α-Al2O3, (N_O + N_O) complex, spin-1/2 center with charge -1 and roughly C1 symmetry; DD-PBE0 on HSE06 geometries; integrated spin density summed over all Al sites 0.04 electrons; integrated spin density summed over all N sites 0.89 electrons; integrated spin density summed over all O sites 0.07 electrons
w-AlN, C_Al defect, 0 charge state, S = 1/2, symmetry close to Cs; DD-PBE0 on HSE06 geometries; integrated spin density summed over all Al sites 0.17 electrons; integrated spin density summed over all C sites 0.64 electrons; integrated spin density summed over all N sites 0.19 electrons
α-quartz SiO2 (P3221), Al on Si's site next to interstitial H, charge +1, spin 1/2, about C1 symmetry; DD-PBE0 on HSE06 geometries (remark: HSE06, which gave the structure, may spread the hole too far); integrated spin density summed over all Al sites -0.01 electrons; integrated spin density summed over all H sites 0.00 electrons; integrated spin density summed over all O sites 1.03 electrons; integrated spin density summed over all Si sites -0.01 electrons